Formula	System	Functional	Remark	IR band intensity per simulation cell (electric field along the surface normal) [km/mol]
OH-terminated α-cristobalite SiO2(101) with 4.9 single Si-OH groups per nm²	band of the torsion of OH bonded to Si (one mode per cell) at the reacting site before the step O-HfI3* + NH3 → O-HfI2(NH2)* + HI (earlier: HfI4 binds at O-H and loses I as HI), supercell cross-section 1.6 nm²	PBEsol	not checked against measurements	0.3